At the MACE-MPA-0 (machine-learned potential) level, NaCl-type GaAs shows a GH of 35.42 GPa, a Hill-averaged Young's modulus of 91.71 GPa, a c11 of 156.1 GPa, a c12 of 33.62 GPa, a c44 of 24.14 GPa and a VRH Poisson's ratio of 0.295. As measured, GaAs (F-43m) has a shear modulus of 47 GPa (polycrystal, 298 K) and a Poisson's ratio of 0.24. As measured, GaAs (zincblende, F-43m) has a Young's modulus of 120 GPa.
At the MACE-MPA-0 (machine-learned potential) level, tetragonal Mo-Ni compound Mo2Ni in I4/mcm shows a GH of 35.43 GPa, a Hill-averaged Young's modulus of 101.5 GPa, a c11 of 312.1 GPa, a c12 of 243.6 GPa, a c13 of 197.1 GPa and a c33 of 343.2 GPa.
According to PBEsol, monoclinic SnGe2Si3N8 in Cc has a GH of 92.95 GPa, a Hill-averaged Young's modulus of 238.6 GPa, a highest Gamma-point phonon wavenumber of the calculated cell of 1004 cm^-1, a mixing enthalpy with respect to Cc Ge3Si3N8 and Cc Sn3Si3N8 of 3.437 meV atom⁻¹, a VRH Poisson's ratio of 0.283 and an empirical Vickers hardness estimate of 14.04 GPa.
At the PET-OMat-S (machine-learned potential) level, cubic Ta-Pt-Al compound TaPtAl in F-43m shows a GH of 68.23 GPa, a Hill-averaged Young's modulus of 179.9 GPa, a c11 of 242.0 GPa, a c12 of 126.0 GPa, a c44 of 76.08 GPa and a VRH Poisson's ratio of 0.318.
According to PET-OMAD-S (machine-learned potential), monoclinic magnesium lead selenide (Mg3Pb4Se7) in C2/m has a GH of 26.59 GPa, a Hill-averaged Young's modulus of 67.62 GPa, a VRH Poisson's ratio of 0.272, a longitudinal sound speed in the polycrystalline material of 3.506 km s⁻¹, an aggregate shear-wave velocity VS of 1.963 km s⁻¹ and a Debye temperature from elastic wave velocities of 222.5 K.
At the MACE-MPA-0+D3(BJ) (machine-learned potential) level, monoclinic AgYSSe in P21 shows a GH of 29.70 GPa, a Hill-averaged Young's modulus of 77.05 GPa, a VRH Poisson's ratio of 0.297, a longitudinal sound speed in the polycrystalline material of 4.240 km s⁻¹, an aggregate shear-wave velocity VS of 2.278 km s⁻¹ and a Debye temperature from elastic wave velocities of 268.9 K.
According to SevenNet-0 (machine-learned potential), monoclinic Fe-Co-Ni compound Fe3Co8Ni2 in C2/m has a GH of 71.81 GPa, a Hill-averaged Young's modulus of 186.8 GPa, a VRH Poisson's ratio of 0.300, a longitudinal sound speed in the polycrystalline material of 5.322 km s⁻¹, an aggregate shear-wave velocity VS of 2.842 km s⁻¹ and a Debye temperature from elastic wave velocities of 426.7 K.
According to PET-MAD-S 1.6 (machine-learned potential), orthorhombic silver gold germanide (Ag5AuGe2) in Amm2 has a GH of 13.22 GPa, a Hill-averaged Young's modulus of 37.94 GPa, a highest Gamma-point phonon wavenumber of the calculated cell of 158.1 cm^-1, a mixing enthalpy with respect to P63/mmc Ag3Ge and P63/mmc Au3Ge of -12.10 meV atom⁻¹, a VRH Poisson's ratio of 0.435 and a longitudinal sound speed in the polycrystalline material of 3.295 km s⁻¹.
At the PET-OMat-S (machine-learned potential) level, tetragonal Co-Ni-Ir compound Co2Ni5Ir in I4/mmm shows a GH of 100.6 GPa, a Hill-averaged Young's modulus of 257.1 GPa, a highest Gamma-point phonon wavenumber of the calculated cell of 284.4 cm^-1, a VRH Poisson's ratio of 0.278, a longitudinal sound speed in the polycrystalline material of 5.455 km s⁻¹ and an aggregate shear-wave velocity VS of 3.027 km s⁻¹.
According to SevenNet-0 (machine-learned potential), tetragonal ordered Rb0.8K0.2F in I4/m has a GH of 12.89 GPa, a Hill-averaged Young's modulus of 33.25 GPa, a c11 of 44.51 GPa, a c12 of 17.72 GPa, a c13 of 17.13 GPa and a c33 of 44.59 GPa.
At the PET-MAD-S 1.6 (machine-learned potential) level, monoclinic Sr-Zn-Sn compound SrZnSn2 in P21/m shows a GH of 21.08 GPa, a Hill-averaged Young's modulus of 54.33 GPa, a VRH Poisson's ratio of 0.289, a longitudinal sound speed in the polycrystalline material of 3.461 km s⁻¹, an aggregate shear-wave velocity VS of 1.887 km s⁻¹ and a Debye temperature from elastic wave velocities of 207.9 K.
According to MACE-MPA-0 (machine-learned potential), triclinic Hf-Nb-In compound HfNb3In2 in P1 has a GH of 39.18 GPa, a Hill-averaged Young's modulus of 106.5 GPa, a highest Gamma-point phonon wavenumber of the calculated cell of 175.3 cm^-1, a VRH Poisson's ratio of 0.359, a longitudinal sound speed in the polycrystalline material of 4.317 km s⁻¹ and an aggregate shear-wave velocity VS of 2.027 km s⁻¹.
According to SevenNet-l3i5 (machine-learned potential), monoclinic Fe-Pt-Pd compound Fe4Pt3Pd2 in C2/m (remark: doubtful: it relaxed to a cell whose proportions differ from the given one's by over 8%) has a GH of 59.46 GPa, a Hill-averaged Young's modulus of 162.3 GPa, a VRH Poisson's ratio of 0.365, a longitudinal sound speed in the polycrystalline material of 4.555 km s⁻¹, an aggregate shear-wave velocity VS of 2.100 km s⁻¹ and a Debye temperature from elastic wave velocities of 292.4 K.
At the MACE-MPA-0 (machine-learned potential) level, orthorhombic VZr2CN2 in Imm2 shows a GH of 124.9 GPa, a Hill-averaged Young's modulus of 316.0 GPa, a VRH Poisson's ratio of 0.265, a longitudinal sound speed in the polycrystalline material of 7.680 km s⁻¹, an aggregate shear-wave velocity VS of 4.343 km s⁻¹ and a Debye temperature from elastic wave velocities of 638.5 K.
According to MACE-MPA-0 (machine-learned potential), monoclinic Zr-Ta-Nb-Fe compound Zr2Ta2NbFe in C2/m has a GH of 51.48 GPa, a Hill-averaged Young's modulus of 137.9 GPa, a highest Gamma-point phonon wavenumber of the calculated cell of 156.5 cm^-1, a mixing enthalpy with respect to R-3m Zr2Nb3Fe and R-3m Zr2Ta3Fe of 1.678 meV atom⁻¹, a VRH Poisson's ratio of 0.339 and a longitudinal sound speed in the polycrystalline material of 4.522 km s⁻¹.
At the PET-MAD-S 1.6 (machine-learned potential) level, SrPb2Te2Se in Immm shows a GH of 22.02 GPa, a Hill-averaged Young's modulus of 56.22 GPa, a highest Gamma-point phonon wavenumber of the calculated cell of 132.3 cm^-1, a mixing enthalpy with respect to Immm SrPb2Te3 and Immm SrPb2Se3 of 14.88 meV atom⁻¹, a VRH Poisson's ratio of 0.277 and a longitudinal sound speed in the polycrystalline material of 3.230 km s⁻¹.
According to PBEsol, trigonal KRbGeF6 in P3m1 has a GH of 12.27 GPa, a Hill-averaged Young's modulus of 31.82 GPa, a highest Gamma-point phonon wavenumber of the calculated cell of 578.5 cm^-1, a mixing enthalpy with respect to P-3m1 K2GeF6 and P-3m1 Rb2GeF6 of 3.001 meV atom⁻¹ and a VRH Poisson's ratio of 0.296.
According to MEAM (force field), Mn8Co in I4/mmm (remark: not the ground state) has a GH of 42.07 GPa, a Hill-averaged Young's modulus of 115.0 GPa, a c11 of 212.3 GPa, a c12 of 88.90 GPa, a c13 of 128.9 GPa and a c33 of 172.7 GPa.
According to PET-OMat-S (machine-learned potential), monoclinic Y-Co-Ir-Pd compound Y4CoIrPd in P2/m has a GH of 28.79 GPa, a Hill-averaged Young's modulus of 77.25 GPa, a highest Gamma-point phonon wavenumber of the calculated cell of 200.6 cm^-1, a mixing enthalpy with respect to R-3m Y4Ir2Pd and R-3m Y4Co2Pd of 1.154 meV atom⁻¹, a VRH Poisson's ratio of 0.342 and a longitudinal sound speed in the polycrystalline material of 3.997 km s⁻¹.
At the PET-MAD-S 1.6 (machine-learned potential) level, tetragonal zirconium selenide (Zr3Se2) in I4/mmm shows a GH of 42.14 GPa, a Hill-averaged Young's modulus of 106.3 GPa, a c11 of 171.8 GPa, a c12 of 96.32 GPa, a c13 of 37.62 GPa and a c33 of 74.17 GPa.
According to MACE-MPA-0 (machine-learned potential), BiSb3Se6 in P21/m has a GH of 8.14 GPa, a Hill-averaged Young's modulus of 21.05 GPa, a VRH Poisson's ratio of 0.293, a longitudinal sound speed in the polycrystalline material of 2.212 km s⁻¹, an aggregate shear-wave velocity VS of 1.198 km s⁻¹ and a Debye temperature from elastic wave velocities of 127.1 K.
According to PBEsol, orthorhombic cobalt iridium aluminum oxide (CoIrAl2O8) in Immm (remark: doubtful) has a GH of 115.4 GPa, a Hill-averaged Young's modulus of 296.5 GPa, a highest Gamma-point phonon wavenumber of the calculated cell of 833.3 cm^-1, a mixing enthalpy with respect to Cmmm IrAlO4 and Cmmm CoAlO4 of -42.35 meV atom⁻¹, a VRH Poisson's ratio of 0.285 and a longitudinal sound speed in the polycrystalline material of 7.716 km s⁻¹.
At the PET-OMat-S (machine-learned potential) level, monoclinic Mn2Cu2Rb2TeS3 in C2 (remark: not the ground state) shows a GH of 11.49 GPa, a Hill-averaged Young's modulus of 30.11 GPa, a highest Gamma-point phonon wavenumber of the calculated cell of 269.3 cm^-1, a mixing enthalpy with respect to I-4m2 RbCuMnTe2 and I-4m2 RbCuMnS2 of 14.70 meV atom⁻¹, a VRH Poisson's ratio of 0.310 and a longitudinal sound speed in the polycrystalline material of 3.113 km s⁻¹.
According to SevenNet-l3i5 (machine-learned potential), BaMg2P2O8 in R-3 has a GH of 47.56 GPa, a Hill-averaged Young's modulus of 116.3 GPa, a c11 of 192.7 GPa, a c12 of 62.40 GPa, a c13 of 33.55 GPa and a c33 of 71.45 GPa.
According to PET-MAD-S 1.6 (machine-learned potential), tetragonal cesium thallium selenide (CsTlSe2) in I4/mcm has a GH of 12.00 GPa, a Hill-averaged Young's modulus of 30.12 GPa, a c11 of 36.85 GPa, a c12 of 9.16 GPa, a c13 of 7.89 GPa and a c33 of 65.93 GPa.
According to MACE-MPA-0 (machine-learned potential), orthorhombic magnesium platinum sulfide (Mg2PtS4) in Imma has a GH of 21.08 GPa, a Hill-averaged Young's modulus of 56.99 GPa, a highest Gamma-point phonon wavenumber of the calculated cell of 385.0 cm^-1, a VRH Poisson's ratio of 0.352, a longitudinal sound speed in the polycrystalline material of 4.649 km s⁻¹ and an aggregate shear-wave velocity VS of 2.221 km s⁻¹.
According to SevenNet-l3i5 (machine-learned potential), tetragonal Zr-Cr-Al compound ZrCr2Al4 in I4/mmm has a GH of 57.25 GPa, a Hill-averaged Young's modulus of 149.8 GPa, a c11 of 199.3 GPa, a c12 of 123.4 GPa, a c13 of 68.51 GPa and a c33 of 252.2 GPa.
At the PET-OMat-S (machine-learned potential) level, rhombohedral lanthanum iron silicide (LaFe2Si) in R3m shows a GH of 40.85 GPa, a Hill-averaged Young's modulus of 105.7 GPa, a c11 of 157.8 GPa, a c12 of 32.38 GPa, a c13 of 63.96 GPa and a c33 of 133.4 GPa.
At the MACE-MPA-0 (machine-learned potential) level, monoclinic Sc-Ni-Cu compound Sc2NiCu6 in C2/m shows a GH of 33.87 GPa, a Hill-averaged Young's modulus of 91.68 GPa, a VRH Poisson's ratio of 0.353, a longitudinal sound speed in the polycrystalline material of 4.608 km s⁻¹, an aggregate shear-wave velocity VS of 2.194 km s⁻¹ and a Debye temperature from elastic wave velocities of 305.6 K.
According to SevenNet-l3i5 (machine-learned potential), Rb2NaCuF6 in Fm-3m has a GH of 21.91 GPa, a Hill-averaged Young's modulus of 56.02 GPa, a c11 of 72.69 GPa, a c12 of 26.83 GPa, a c44 of 21.26 GPa and a VRH Poisson's ratio of 0.278.
According to PET-MAD-S 1.6 (machine-learned potential), rhombohedral Cd3Mg2Se3Te2 in R3m has a GH of 15.69 GPa, a Hill-averaged Young's modulus of 41.91 GPa, a c11 of 67.10 GPa, a c12 of 31.57 GPa, a c13 of 27.93 GPa and a c33 of 73.34 GPa.
According to PET-OMat-S (machine-learned potential), Al4TeS5 in Imm2 has a GH of 19.96 GPa, a Hill-averaged Young's modulus of 48.76 GPa, a highest Gamma-point phonon wavenumber of the calculated cell of 503.8 cm^-1, a mixing enthalpy with respect to I41md Al2S3 and I41md Al2Te3 of -12.82 meV atom⁻¹, a VRH Poisson's ratio of 0.222 and a longitudinal sound speed in the polycrystalline material of 4.645 km s⁻¹.